compound  system  method  remark  ¹¹⁵In quadrupolar coupling constant C_Q [MHz]  ηQ
low-density amorphous structure of InGaZnO₄ at 4.75 grams per cubic centimetre  In atom (with a share of the trapped electrons; neighbours O at 2.20, 2.22 and 2.22 Å; nearest metal In at 3.24 Å; 2.84 Å from the defect) at interstitial H (charge -1; as a hydroxyl; nearest metals Zn at 2.6 Å, In at 2.8 Å, In at 2.8 Å, Zn at 2.9 Å and Zn at 3.1 Å)  DFT-r2SCAN  such values missed their lab check, which had only other elements; a learned potential made the glass; it may ionize in a larger cell; metals trap two of the electrons, and in HSE06 such forms are almost never as stable as charge +1  161  0.70